According to r2SCAN, RbMgRu2O8 (space group P-3) has a magnetization M of 0.25 μB per atom.

According to r2SCAN, GdFeC2 (space group Amm2) has a magnetization M of 0.00 μB per atom.

At the r2SCAN level, La2AuZnSi2 (space group P-6m2) shows a magnetization M of 0.05 μB per atom.

According to r2SCAN, ZnNpF6·3H2O (space group C2/c) has a magnetization M of 0.00 μB per atom.